First-principles data

GGA-PBEsol predicts that the Cu_Ru⁰ defect in RuNi₆Cu (P4/mmm) (calculated in a cell of 32 atoms) (remark: doubtful) has a M_tot per cell of 7.633 μB.
r²SCAN gives the Vac_Gd⁰ defect (site 1 of 2) in Gd₂V₂O₇ (P1̄) (calculated in a cell of 44 atoms) (remark: not the ground state) a M_tot per cell of 54 μB and a highest spin magnetic moment among all atomic sites of 6.762 μB.
r2SCAN+rVV10 gives NaAl11N12 (R3) (far pair) (remark: doubtful: the cell, or its vacuum, may be too small for this result) a M_tot per cell of 2 μB.
r2SCAN+rVV10 gives the V_Sc⁰ defect (site 2 of 2) in Sc₄In₃N₇ (Immm) (calculated in a cell of 28 atoms) a M_tot per cell of 2.972 μB and a highest spin magnetic moment among all atomic sites of 0.448 μB.
MS-B86bl gives a neutral Li vacancy in Cs2LiPO4 (Cmc21) (32-atom cell) a M_tot per cell of 1 μB and a highest spin magnetic moment among all atomic sites of 0.186 μB.
DFT-LDA predicts that the Hg_In defect in orthorhombic yttrium indium oxide (1-in-8 replacement) has a M_tot per cell of 1 μB and a highest spin magnetic moment among all atomic sites of 0.188 μB.
rVV10 predicts that the S_Ga⁰ defect (site 1 of 2) in In₂GaSe₂S (P3m1) (calculated in a cell of 36 atoms) (remark: doubtful: the moment doesn't fit the electron count, so bands are partly filled on this k-mesh) has a M_tot per cell of 0.875 μB and a highest spin magnetic moment among all atomic sites of 0.188 μB.
r2SCAN+rVV10 gives the V_N⁰ defect (next to 3 Ga and 1 In) in In₂Ga₄N₅As (P3) (calculated in a cell of 36 atoms) (remark: doubtful) a M_tot per cell of 0.484 μB and a highest spin magnetic moment among all atomic sites of 0.027 μB.
HSE gives the V_Mn⁰ defect (site 2 of 2) in SrMnBi₂ (C2) (calculated in a cell of 32 atoms) (remark: doubtful) a M_tot per cell of 3 μB.
r2SCAN+rVV10 gives the Na_Mg defect in anti-bixbyite magnesium nitride (1-in-24 replacement) a M_tot per cell of 1 μB and a highest spin magnetic moment among all atomic sites of 0.367 μB.
r²SCAN predicts that a neutral P vacancy (site 3 of 4) in In2PAs (P3m1) (48-atom cell) (remark: doubtful: the moment doesn't fit the electron count, so bands are partly filled on this k-mesh) has a M_tot per cell of 0.875 μB and a highest spin magnetic moment among all atomic sites of 0.075 μB.
vdW-DF2 predicts that the V_H⁰ defect in H₆Cu₃ZnO₆Cl₂ (P3̄m1) (calculated in a cell of 36 atoms) has a M_tot per cell of 4.999 μB and a highest spin magnetic moment among all atomic sites of 0.617 μB.
r2SCAN+rVV10 predicts that the Au_Sn defect in calcium stannate (R3̄) (12.5% Au substitution) has a M_tot per cell of 1 μB and a highest spin magnetic moment among all atomic sites of 0.362 μB.
WC gives the Sb_Te defect (site 1 of 2) in Li₂In₂STe₃ (C2) (1-in-12 replacement) a M_tot per cell of 1 μB and a highest spin magnetic moment among all atomic sites of 0.585 μB.
GGA-PBEsol predicts that the W_Ag defect in silver aluminum sulfide (P3m1) (1-in-9 replacement) (remark: doubtful: the moment doesn't fit the electron count, so bands are partly filled on this k-mesh) has a M_tot per cell of 2.482 μB and a highest spin magnetic moment among all atomic sites of 1.099 μB.
r²SCAN predicts that the Zn_In defect (next to 3 P and 1 Sb) in In₂Al₄P₃Sb₃ (P3m1) (1-in-8 replacement) (remark: doubtful: the moment doesn't fit the electron count, so bands are partly filled on this k-mesh) has a M_tot per cell of 0.556 μB and a highest spin magnetic moment among all atomic sites of 0.078 μB.
GGA-PBEsol predicts that the Sn_V defect in Cs₂AgVS₄ (Fddd) (1-in-4 replacement) (remark: doubtful) has a M_tot per cell of 0.992 μB.
AK13 predicts that the neutral vanadium self-interstitial in NbVO₅ (P4/nmm) (calculated in a cell of 28 atoms) has a M_tot per cell of 5 μB and a highest spin magnetic moment among all atomic sites of 2.225 μB.
r2SCAN+D3(BJ)-ATM predicts that the Si_P defect in In₃P₂O₈ (I4̄3d) (1-in-8 replacement) (remark: doubtful: the cell isn't fully relaxed) has a M_tot per cell of 1 μB and a highest spin magnetic moment among all atomic sites of 0.038 μB.
r2SCAN+rVV10 predicts that Ge substituting for Ga in In3GaAs4 (P3m1) (1 in 4) (remark: doubtful: the moment doesn't fit the electron count, so bands are partly filled on this k-mesh) has a M_tot per cell of 0.667 μB and a highest spin magnetic moment among all atomic sites of 0.113 μB.
PBEsol+U predicts that the Pd_V defect in TaVO₅ (Pnma) (1-in-4 replacement) (remark: doubtful: the moment doesn't fit the electron count, so bands are partly filled on this k-mesh) has a M_tot per cell of 1.5 μB and a highest spin magnetic moment among all atomic sites of 0.474 μB.
r2SCAN+D3(BJ)-ATM gives Sr substituting for La in La2Sn2O7 (Fd-3m) (1 in 8) (remark: doubtful: the moment doesn't fit the electron count, so bands are partly filled on this k-mesh) a M_tot per cell of 0.685 μB and a highest spin magnetic moment among all atomic sites of 0.077 μB.
GGA-PBEsol predicts that the V_In⁰ defect (site 5 of 6) in ScIn₆GaN₈ (Pm) (calculated in a cell of 32 atoms) has a M_tot per cell of 3 μB and a highest spin magnetic moment among all atomic sites of 0.574 μB.
GGA-PBEsol gives the V_Na⁰ defect (site 2 of 2) in Na₃BrI₂ (Immm) (calculated in a cell of 30 atoms) (remark: doubtful) a M_tot per cell of 0.484 μB and a highest spin magnetic moment among all atomic sites of 0.062 μB.